Calculated properties

## vanadium(III) oxyfluoride (#8)
r2SCAN+U results
magnetic moment per atom: 0.67 Bohr magnetons per atom

## VPd2 (#71)
PBE results
compression modulus: 194 GPa

## Li3Co2Fe2O8 (#12)
r²SCAN results
volume: 8.8 Å3/atom

## Fe2VS4 (#9)
r2SCAN+rVV10 results
max. AM spin splitting: 0.58 eV
mean altermagnetic band splitting: 0.058 eV
stabilization energy of the best altermagnetic state over the best non-altermagnetic state: 28.0 meV per magnetic atom

## Zr6Ag5 (I4/mmm)
r²SCAN results
compression modulus: 108 GPa

## RbMnF4 (P4/mmm)
PBE results
calculated energy band gap: 0.00 eV

## Pb2HgF6 (#159), gap: HSE06, wavelength: 589, thickness: 500
PBEsol with independent particles and HSE06's gap, at long wavelengths results
static refractive index in the independent-particle approximation: 1.92
long-wavelength birefringence in the independent-particle approximation: 0.018

## CaRu4B4 (#86)
PBE results
compression modulus: 214 GPa

## Rb2NaTmCl6 (#225)
r2SCAN+rVV10 results
remark: 4f moments left out
magnetic moment per atom: 0.00 Bohr magnetons per atom

## NaOsO3 (#167)
r2SCAN linear response, mean field results
mean-field T_N from linear-response exchange constants: 933 K

## YPI (#14)
rVV10 results
ΔH_f: -1.22 eV/atom

## Li2CrSe2Br (#166)
r2SCAN+rVV10 results
remark: the magnetic order is undecided
magnetic moment per atom: 0.50 Bohr magnetons per atom